First-principles data

Crystal; Symmetry; Theory; Result
Y3Mg2Ru; Cmmm; r²SCAN; "plasma energy 2.57 eV; RMS Fermi velocity 3.65 ×10⁵ m/s; product of resistivity and mean free path 29.5 ×10⁻¹⁶ Ω m²; plasma frequency along the direction where it is lowest 2.35 eV; largest principal plasma frequency 2.79 eV; ρ_0λ along the best axis 24.3 ×10⁻¹⁶ Ω m²"
MgMnNi4; F-43m; r²SCAN; "plasma energy 4.45 eV; RMS Fermi velocity 3.47 ×10⁵ m/s; product of resistivity and mean free path 11.9 ×10⁻¹⁶ Ω m²; transport spin polarisation 65 %"
Ti2Te3; R-3; r2SCAN+rVV10; "plasma energy 1.35 eV; RMS Fermi velocity 1.89 ×10⁵ m/s; product of resistivity and mean free path 54.7 ×10⁻¹⁶ Ω m²; plasma frequency along the direction where it is lowest 0.95 eV; largest principal plasma frequency 1.52 eV; ρ_0λ along the best axis 45.2 ×10⁻¹⁶ Ω m²"
BaZn2SnGe; I4mm; r²SCAN; "plasma energy 3.39 eV; RMS Fermi velocity 7.76 ×10⁵ m/s; product of resistivity and mean free path 35.0 ×10⁻¹⁶ Ω m²; plasma frequency along the direction where it is lowest 2.64 eV; largest principal plasma frequency 3.71 eV; ρ_0λ along the best axis 30.4 ×10⁻¹⁶ Ω m²"
Cu2Ti3V(PO4)6; P1; r2SCAN+U; "plasma energy 0.24 eV; RMS Fermi velocity 0.34 ×10⁵ m/s; product of resistivity and mean free path 320 ×10⁻¹⁶ Ω m²; plasma frequency along the direction where it is lowest 0.11 eV; largest principal plasma frequency 0.36 eV; ρ_0λ along the best axis 145 ×10⁻¹⁶ Ω m²"
MgFeIr6; P4/mmm; r²SCAN; "plasma energy 4.50 eV; RMS Fermi velocity 3.74 ×10⁵ m/s; product of resistivity and mean free path 10.4 ×10⁻¹⁶ Ω m²; plasma frequency along the direction where it is lowest 4.45 eV; largest principal plasma frequency 4.61 eV; ρ_0λ along the best axis 10.0 ×10⁻¹⁶ Ω m²"
TaNb4Si3; I4/mcm; r²SCAN; "plasma energy 2.76 eV; RMS Fermi velocity 3.24 ×10⁵ m/s; product of resistivity and mean free path 23.1 ×10⁻¹⁶ Ω m²; plasma frequency along the direction where it is lowest 2.59 eV; largest principal plasma frequency 2.84 eV; ρ_0λ along the best axis 20.9 ×10⁻¹⁶ Ω m²"
TiNb3Mo; Cm; r²SCAN; "plasma energy 5.07 eV; RMS Fermi velocity 3.90 ×10⁵ m/s; product of resistivity and mean free path 8.29 ×10⁻¹⁶ Ω m²; plasma frequency along the direction where it is lowest 4.64 eV; largest principal plasma frequency 5.34 eV; ρ_0λ along the best axis 7.57 ×10⁻¹⁶ Ω m²"
K2PdVS4; Fddd; r2SCAN+rVV10; "plasma energy 1.06 eV; RMS Fermi velocity 1.27 ×10⁵ m/s; product of resistivity and mean free path 65.4 ×10⁻¹⁶ Ω m²; plasma frequency along the direction where it is lowest 0.77 eV; largest principal plasma frequency 1.41 eV; ρ_0λ along the best axis 35.5 ×10⁻¹⁶ Ω m²"
AuSbPo; C2/c; r2SCAN+rVV10; "plasma energy 0.66 eV; RMS Fermi velocity 3.48 ×10⁵ m/s; product of resistivity and mean free path 460 ×10⁻¹⁶ Ω m²; plasma frequency along the direction where it is lowest 0.52 eV; largest principal plasma frequency 0.86 eV; ρ_0λ along the best axis 260 ×10⁻¹⁶ Ω m²"
chromium diboride (CrB2); P63/mmc; r²SCAN; "plasma energy 3.84 eV; RMS Fermi velocity 3.90 ×10⁵ m/s; product of resistivity and mean free path 14.1 ×10⁻¹⁶ Ω m²; plasma frequency along the direction where it is lowest 3.31 eV; largest principal plasma frequency 4.72 eV; ρ_0λ along the best axis 11.2 ×10⁻¹⁶ Ω m²"
FeCoAlGe; F-43m; r²SCAN; "plasma energy 3.61 eV; RMS Fermi velocity 5.53 ×10⁵ m/s; product of resistivity and mean free path 21.7 ×10⁻¹⁶ Ω m²"